According to r2SCAN+SOC, KTlCu4Nb2S8 (space group Pm, No. 6) (remark: doubtful: the cell and its end members may not have kept one structure) has a mixing enthalpy with respect to Ama2 KCu2NbS4 and Ama2 TlCu2NbS4 of -0.251 meV/atom.